First-principles data

crystal; symmetry; case; functional; remark; result
amorphous Y2O3; -; reaction Y-O + NH3 → Y-NH2 + H-O of one molecule with one Y-O bond, at one 2.21 Å bond picked as typical, with the attacked Y bonded to 6 O, and the leaving O to 4 Y at angles of 94°, 106° and 132° to the bond; transition-state theory on r²SCAN+rVV10; "not checked against measurements; a learned potential made the glass; other bonds change too; the highest of 2 saddles; includes the molecule's move from another atom, where it may react more easily; the attacked bond doesn't fully break; no tunnelling or back reaction"; "pre-exponential factor including the ZPE term at 25 °C (log10 of the value in s⁻¹) 12.6; pre-exponential factor including the ZPE term at 400 °C (log10 of the value in s⁻¹) 13.0; pre-exponential factor including the ZPE term at 900 °C (log10 of the value in s⁻¹) 13.1"
α-cristobalite SiO2(101) surface with 4.9 single silanol groups per nm²; -; "C atom (in C9H17N2O3Zr; bonded to H, 2 C and Zr; one of 5 alike) of the adsorbed product of the step O-Zr(C5H5)(NMe2)2* + O3 → O-Zr(C5H5)(NMe2)(NMeCH2-OOOH)* (earlier: ZrCp(NMe2)3 binds at O-H and loses NMe2 as HNMe2), adsorption density 0.61 nm⁻²"; r²SCAN+rVV10; the product may have lower forms; "lower end of the C–C bond-length range 1.41 angstrom; longest C–C bond 1.42 angstrom; height along the surface normal, measured from the adsorbate-free slab's topmost heavy atom 2.7 angstrom"
aluminum nitride (AlN); -; platinum-for-aluminum substitution, charge +1, spin 1, about C3v symmetry, nucleus: Pt with 4 N at 2.03 to 2.05 Å, part of the defect and with the most spin; HSE06; -; "local spin population from Voronoi analysis 0.900 electrons; l = 0 projected spin population in the atom's PAW sphere -0.003 electrons; p-orbital spin population in the atom's PAW sphere 0.039 electrons; d-projected spin magnetization within the atom's PAW sphere 0.731 electrons"
gaseous La(OH)(OiPr)2; -; name: hydroxodiisopropoxolanthanum; binary-encounter-Bethe (BEB) theory on Hartree-Fock orbitals with an ωB97M-V threshold; not checked against measurements; "maximum total electron-impact ionization cross section 26.9 Å²; electron energy at the peak of the ionisation cross section 79 eV"
clean Mo(110) surface; -; band of the symmetric C-H stretch of CH2 bonded to C and Zn (one mode per cell) at the reacting site after the step ZnEt2 → ZnEt* + Et*, 1.1 nm² surface cell; rev-vdW-DF2; the product may have lower forms; average length of the stretching bonds 1.105 angstrom
gaseous Ru(acac)2(NH2)2(CO); -; acac: acetylacetonate; ωB97M-V//ωB97X-D3(BJ); a species has a lower, rearranged form; singlet–triplet gap (ET − ES) 37.6 kJ/mol
Cl diffusion along the Σ5 (310)[001] symmetric tilt grain boundary in fcc Rh; -; -; r2SCAN; "this method missed its lab check; may depend on the cell's width"; Em of the Cl interstitial/interstitialcy along [001] 0.96 eV
(2×1)-reconstructed Si(100) surface with each dimer atom capped by a single H; -; "band of the C-C stretch of CH bonded to two C and Ru (mixed with the bend of CH bonded to two C and Ru; the 2nd highest in wavenumber of 3 such; one mode per cell) at the reacting site after the step Si-H* + Ru(EtCp)(dmpd) → Si-Ru(EtCp)* + Hdmpd (dmpd = 2,4-dimethylpentadienyl), 1.2 nm² surface cell"; r²SCAN+rVV10; "not checked against measurements; the product may have lower forms"; out-of-plane IR intensity per cell 0.3 km/mol
surface step SiH3N(CH3)2(ads) → N(CH3)2(ads) + SiH3(ads) on Ni/Si-terminated NiSi(111) with a preadsorbed Cl coverage of 6.9 nm⁻²; -; supercell area of 1.16 nm²; RPBE//rev-vdW-DF2; "the layer rearranges into a higher form than its reference, and a lower one may exist; only an estimate, as no saddle converged"; TS energy vs. gas-phase reactant 2.46 eV
the reaction CH3OH* → CH3* + OH* on Ir(211) precovered with 1.6 (Cp) per nm²; -; 1.82 nm² cell; optB88-vdW//rev-vdW-DF2; not checked against measurements; ΔE_rxn (species adsorbed separately) -1.00 eV
the reactant complex of the gas-phase abstraction Cu(P(CH3)3)Cp + NH2 → Cu(P(CH2)(CH3)2)Cp + NH3; -; doublet; ωB97X-D3(BJ); -; "distance between the C and H atoms whose bond is broken in the reaction 1.10 angstrom; Mayer bond order (MBO) of the C–H bond cleaved during the reaction 0.93; distance between the N and H atoms that become bonded in the reaction 2.67 angstrom; MBO of the N–H bond that forms in the reaction 0.00"
gaseous MgCp(OtBu); -; name: (tert-butoxo)(cyclopentadienyl)magnesium; r²SCAN-D4//ωB97X-D3(BJ); not checked against measurements; "VIE 8.04 eV; adiabatic ionization energy 8.02 eV"
ditantalum silicide (Ta2Si); I4/mcm, no. 140; unsupported (110) film with a thickness of 1.16 nm, made, atomic layers: 11, termination: Ta on Si (both surfaces), as-cut outer layer spacing: 0.75 Å; RPBE on rescaled r²SCAN geometries; this method missed its lab check on elements' work functions; work function 3.87 eV
aqueous cleavage of the Si-As bond of SiF3-AsH2 (a cluster model of arsenic-doped silicon) by HF; -; associative attack at 1 molar etchant, with 3 more water molecules included explicitly; PBE0-D3(BJ)/SMD//B3LYP-D4; "this method missed its lab check; the change with temperature is unreliable"; log10 of the pseudo-first-order Eyring rate constant per bond in s⁻¹ at 80 °C and 1 mol/L etchant 4.0
amorphous In-Ga mixed oxide with a molar In-to-Ga ratio of 1:1; -; "O atom (bonded to 3 In and 1 Ga; 2.92 Å from the defect) at interstitial H (charge -1; as H on metal; nearest metals Ga at 1.8 Å, In at 2.1 Å, In at 2.3 Å, In at 3.0 Å and Ga at 3.3 Å)"; r2SCAN; "such values missed their lab check; a learned potential made the glass; usually not the lowest form at this charge"; "¹⁷O NMR quadrupolar coupling parameter C_Q 2.04 MHz; EFG tensor asymmetry 0.58"
hafnia (HfO2); Pca21, no. 29; interstitial phosphorus; r2SCAN; the guest may have taken a host atom's site; dNN(P–Hf) at q = -3 2.39 angstrom
gas-phase reaction Fe(C6H6)(C4H6)⁻ → Fe(C4H6)⁻ + C6H6; -; ligand: butadiene; ωB97M-V//ωB97X-D3(BJ); "not checked against measurements; the double hybrid and the other functionals disagree; a ground state's spin is unsure; spin-contaminated; the ion is at best metastable"; energy change on dissociation at 0 K 1.04 eV
single interstitial Sb atom in a-Ta2N; -; inserted into the largest voids, then relaxed, average over sites; PBEsol on r²SCAN geometries; "the same calculation in r2SCAN missed its lab check; a learned potential made the glass; other atoms move most in some hops; an estimate, as the glass settled further at some sites; some hops don't start from their lowest state; single hops understate the barrier to diffusion"; E_sol(TS) of the lowest-barrier hop, ref. bulk Sb 2.60 eV
vacancy-compensated Al-doped Pca2₁ Hf0.75Zr0.25O2, Al on 6.25% of cation sites and vacancies on 1.56% of O sites; -; zero stress, single Hf23Zr7Al2O63 SQS, homogeneous polarization switching via Pbcm, O ions crossing the cation planes; r²SCAN+rVV10; "this method missed its lab check; real films switch at far lower fields"; "homogeneous-switching coercive field from the path's steepest slope, forward 18.1 MV/cm; intrinsic coercive field from the maximum slope of the switching path, backward 15.9 MV/cm"
ferroelectric Pca2_1 Hf0.5Zr0.5O2(001) film sandwiched between Ta-terminated TaN(111) electrodes under short-circuit conditions; -; single-domain ordered alloy with 8 cation layers, abrupt contacts to rock-salt TaN strained to the film's lattice, zero of polarization at cubic fluorite, polarized toward the top contact, where 1/2 H is added per outermost cation; r²SCAN+rVV10; "the same calculation in HSE06 missed its lab check; an electrode reconstructed"; "φBn at the interface where P points from the electrode into the film 1.04 eV; n-type Schottky barrier with polarisation pointing towards the interface 0.95 eV; p-type Schottky barrier with polarisation pointing away from the interface 3.60 eV; Φp (P pointing toward the interface) 3.68 eV"
vacancy-compensated Al-doped Pca2₁ Hf0.25Zr0.75O2, Al on 6.25% of cation sites and vacancies on 1.56% of O sites; -; stress-free, one Zr23Hf7Al2O63 SQS, monodomain, 1 = long axis, 3 = polarization direction with fluorite as the nonpolar reference; HSE06; "not checked against measurements; functionals disagree widely"; "33 component of the piezoelectric strain tensor d -1.0 pm/V; effective piezoelectric coefficient d33,f of a clamped film along c -2.78 pm/V"
a bilayer of WSiGeN4 (N-Ge-N-W-N-Si-N from the bottom) on WSi2N4 sliding from AbBcBbA BcCaCcB to AbBcBbA CaAbAaC stacking; -; sites lettered from the bottom, anions in capitals, strained to a common lattice; LDA; not checked against measurements; "a-axis lattice constant 2.908 angstrom; change in electrostatic potential difference across the slab (vacuum above minus vacuum below) -236.3 mV; 2D switchable OOP polarization (half the absolute change in dipole moment per area) 1.046 pC/m; sliding barrier (out of AbBcBbA BcCaCcB stacking) 13.90 meV per unit cell; sliding barrier per area (out of AbBcBbA BcCaCcB stacking) 1.898 meV/Å²; sliding barrier (out of AbBcBbA CaAbAaC stacking) 8.26 meV per unit cell"
isolated (110)-oriented GaN slab with 10 cation planes, cut from the F-43m zinc blende structure; -; Miller indices referred to a 4.5 × 4.5 × 4.5 Å cell, 2×2 surface cell, 3 HF adsorbed per 57 Å² cell on each surface; r²SCAN+rVV10; "not checked against measurements; sensitive to the arrangement of H"; "unsigned vacuum potential jump ΔV_vac between opposite faces 0.01 eV; ionization energy shift with respect to the bare film (referenced to the bulk band edge, average of both faces) 1.32 eV"
β-Ga2O3; C2/m; Be on Ga's site next to interstitial Li, in its lowest form at each charge; HSE06; not checked against measurements; "ΔV_rel (q = +1, EF = EV) 1.7 Å3; charge-state +1 relaxation volume, Fermi level pinned to the conduction band edge 9.1 Å3"
atomic O adsorbed as a layer on the Co- and Si-terminated (100) face of CoSi; -; O at a coverage of 10.3 × 10¹⁸ atoms m⁻²; r²SCAN+rVV10 on rescaled rev-vdW-DF2 geometries; "the same calculation in rev-vdW-DF2 missed its lab check on pure metals; the slab may have a lower magnetic state; the clean slab may be magnetic; metastable, as a structure with a displaced host atom lies lower"; average O adsorption energy referenced to gaseous H2O less H2, negative if exothermic -0.28 eV
(Ba, Hf) co-substituted perovskite CaTiO3 (4 Ba on Ca sites and 4 Hf on Ti sites per 8 formula units); -; one SQS supercell relaxed to zero stress, P1 symmetry, pseudocubic a ≤ b ≤ c; PBEsol on r²SCAN+rVV10 geometries; not checked against measurements; "average BEC of Ca along a 2.57 e; mean Ca BEC along b 2.59 e; avg. Ca Born effective charge (BEC, cc component) 2.49 e; average BEC of Ba along a 2.70 e; mean Ba BEC along b 2.72 e; avg. Ba Born effective charge (BEC, cc component) 2.84 e"
Cd–Se bond scission in Cd(OH)(H2O)2-SeH, a molecular model of CdSe, via acidic hydrolysis with H3O⁺ in water; -; microsolvated by 3 additional H2O, c(etchant) = 1 mol/L, bond hydrolysis; B3LYP-D4/C-PCM; "this method missed its lab check; a structure keeps a stray imaginary mode; the metal has fewer neighbors than in many solids, so may react far more easily than its film; the metal may hold too few waters; ωB97M-V's barriers on metals are below measured ones"; free energy rise between the two structures that determine the ωB97M-V barrier (25 °C) 56.2 kJ/mol
clean Cu2O(111) slab; -; "N atom (in C6H16NSi; bonded to 2 C and Si, and to Cu of the surface) of reacted SiH3(NiPr2) (split into C6H16NSi (on Cu and O) and H (on Cu)), adsorption density 0.81 nm⁻²"; HSE06 ΔSCF on r²SCAN+rVV10 geometries; "not checked against measurements; another termination may be more stable; the surface is metastable, as it has a lower form; includes a rearrangement of the slab; other products may be lower"; ΔBE(N 1s) vs. N bonded to 2 C and Si in SiH3(NiPr2)(g) 1.03 eV
Sr,Mo co-doped antipolar orthorhombic Pbca HfO2 with 3.12% Sr and 3.12% Mo on the cation sites; -; zero stress, one Hf30SrMoO64 special quasirandom structure (SQS); PBEsol; not checked against measurements; energy referenced to the polar Pca21 structure -17.9 meV per formula unit
the reaction SiCl4* → SiCl3* + Cl* on Si-terminated TaSi2(10-12) precovered with 15.7 F per nm²; -; 1.53 nm² cell; rev-vdW-DF2; "this method missed its lab check on clean surfaces' barriers; the layer has a lower arrangement that the search missed; the barrier may be far too high, as the path may not begin at the reactant's lowest pose; the surface itself rearranges; counts from the reactant's rearranged layer; the top may be too high, as its layer is in a higher form than the reactant's; the search may have missed a lower arrangement of the layer; may include a further rebuilding of the surface; it binds differently on the clean surface"; ETS(covered) − ETS(clean), both relative to the gas phase 1.68 eV
TiN(111) with a complete O monolayer at the would-be N positions and 1/3 ML of H bound to O; -; "F atom (bonded to C; one of 2 alike) of intact adsorbed CF2, adsorption density 1.08 nm⁻²"; r²SCAN ΔSCF on r²SCAN+rVV10 geometries; "its lab check passed, but had no case like this; an idealized termination; at best metastable, as a reacted form is lower"; F 1s core-level binding energy (CLBE, Fermi-level reference, aligned to one measured peak) 686.84 eV
single adatom of Ga on a one-layer-thick WSe2 sheet; -; -; PBEsol; the same calculation in r2SCAN+rVV10 missed its lab check on metal adatoms; ΔE_ads from the free atom (negative = exothermic) -1.103 eV